Computed values

| Crystal | Space group | System | Theory | Remark | Result |
|---|---|---|---|---|---|
| monoclinic Ir3PtCoNi | Pm | superlattice, 1/1 stacking | DFT (PBEsol) | - | density of states within about 0.4 eV of the Fermi energy 1.269 states/eV per atom; electron spin polarization in an energy window around E_F -21.83 %; largest local spin magnetic moment μ_spin 1.950 μB |
| A15 Mo3Ge | - | - | HSE06 hybrid DFT | - | density of states within about 0.4 eV of the Fermi energy 0.405 states/eV per atom |
| CsKAgF5 | Pmmm | 3 + 3 superlattice | DFT (PBEsol) | - | density of states within about 0.4 eV of the Fermi energy 0.441 states/eV per atom |
| SnSb | Pmma | 3 + 3 superlattice | DFT-LDA | doubtful | density of states within about 0.4 eV of the Fermi energy 0.449 states/eV per atom |
| tetragonal Zr2Co | I4/mmm | - | r2SCAN meta-GGA | - | density of states within about 0.4 eV of the Fermi energy 0.801 states/eV per atom; electron spin polarization in an energy window around E_F -12.27 %; largest local spin magnetic moment μ_spin 1.576 μB |
| orthorhombic Au4AgIn | Cmmm | - | HSE06 hybrid DFT | - | density of states within about 0.4 eV of the Fermi energy 0.240 states/eV per atom |
| CoIr2Si2 | P-3m1 | - | r2SCAN+rVV10 | - | density of states within about 0.4 eV of the Fermi energy 0.248 states/eV per atom |
| monoclinic Ti2Nb2C3 | C2/m | - | DFT (PBEsol) | - | density of states within about 0.4 eV of the Fermi energy 0.390 states/eV per atom |
| YGe2 | I41/amd | - | r2SCAN+SOC | - | density of states within about 0.4 eV of the Fermi energy 0.340 states/eV per atom |
| tetragonal WFePt2 | P4/mmm | - | DFT (PBEsol) | - | density of states within about 0.4 eV of the Fermi energy 0.688 states/eV per atom; electron spin polarization in an energy window around E_F -31.77 %; largest local spin magnetic moment μ_spin 2.914 μB; orbital moment of the most magnetic element 0.070 μB; Hill shear modulus 141.2 GPa; VRH Young's modulus 360.1 GPa |
| rutile niobium(IV) oxide | P4_2/mnm | - | vdW-DF-cx | - | density of states within about 0.4 eV of the Fermi energy 0.471 states/eV per atom |
| tetragonal FePtNiCu | I-4m2 | - | r2SCAN meta-GGA | - | density of states within about 0.4 eV of the Fermi energy 0.449 states/eV per atom; electron spin polarization in an energy window around E_F -42.74 %; largest local spin magnetic moment μ_spin 3.263 μB |
| orthorhombic Ni2SnSb | Amm2 | - | r2SCAN meta-GGA | - | density of states within about 0.4 eV of the Fermi energy 0.470 states/eV per atom |
| tetragonal Cs2Cd2PBi | P4mm | - | WC | - | density of states within about 0.4 eV of the Fermi energy 0.112 states/eV per atom |
| tetragonal SrCaMg2Cu4 | P4/mmm | superlattice, 2/2 stacking | SCAN+rVV10 | - | density of states within about 0.4 eV of the Fermi energy 0.409 states/eV per atom |
| tetragonal CoRuNiAl | P4/mmm | superlattice, 2/2 stacking | DFT (PBEsol) | - | density of states within about 0.4 eV of the Fermi energy 1.123 states/eV per atom; electron spin polarization in an energy window around E_F -26.08 %; largest local spin magnetic moment μ_spin 1.070 μB |
| orthorhombic Co4Pt2Al3Ga3 | Pmmm | superlattice, 2/2 stacking | r2SCAN meta-GGA | - | density of states within about 0.4 eV of the Fermi energy 0.366 states/eV per atom |
| Cr4BC | P4/nbm | 1 + 1 superlattice | BLYP | - | density of states within about 0.4 eV of the Fermi energy 0.844 states/eV per atom |
| orthorhombic Hf2TiN | Cmmm | - | OFR2 | - | density of states within about 0.4 eV of the Fermi energy 0.625 states/eV per atom |
| trigonal Zr6CN2 | P-31m | - | DFT (PBEsol) | - | density of states within about 0.4 eV of the Fermi energy 0.835 states/eV per atom |
| CoNiSi | Pnma | - | r2SCAN-L | - | density of states within about 0.4 eV of the Fermi energy 0.800 states/eV per atom |
| LuNi2Sb | P63/mmc | - | r2SCAN meta-GGA | - | density of states within about 0.4 eV of the Fermi energy 0.566 states/eV per atom |
| Fe2ZnSi | P4/mmm | - | r2SCAN meta-GGA | - | density of states within about 0.4 eV of the Fermi energy 0.758 states/eV per atom; electron spin polarization in an energy window around E_F -58.82 %; largest local spin magnetic moment μ_spin 2.168 μB |
| cubic MgZrNi4 | F-43m | - | HSE06 hybrid DFT | - | density of states within about 0.4 eV of the Fermi energy 0.439 states/eV per atom |
| trigonal TiCo2AsP | P3m1 | superlattice, 3/3 stacking | r2SCAN meta-GGA | doubtful: the average over energy may be far from the value at the Fermi level itself, and can even change the other way | density of states within about 0.4 eV of the Fermi energy 0.740 states/eV per atom |
| A15 triniobium germanide | - | - | DFT (PBEsol) | - | density of states within about 0.4 eV of the Fermi energy 1.112 states/eV per atom |
| CoNiPdInSb | Pmc21 | 2 + 2 superlattice | r2SCAN meta-GGA | - | density of states within about 0.4 eV of the Fermi energy 0.684 states/eV per atom; electron spin polarization in an energy window around E_F -23.50 % |
| YNi2Ge2 | P4/nmm | - | HSE06 hybrid DFT | - | density of states within about 0.4 eV of the Fermi energy 0.372 states/eV per atom |
| B2 RhGa | - | - | DFT (PBEsol) | - | density of states within about 0.4 eV of the Fermi energy 0.448 states/eV per atom |
| tetragonal Ta4VWMn2 | P4/mmm | superlattice, 1/1 stacking | mBEEF | - | density of states within about 0.4 eV of the Fermi energy 0.718 states/eV per atom |
| tetragonal ZrNiAuSi2 | I-4m2 | - | DFT-LDA | - | density of states within about 0.4 eV of the Fermi energy 0.388 states/eV per atom |
| bcc metallic silver | - | - | WC | - | density of states within about 0.4 eV of the Fermi energy 0.281 states/eV per atom |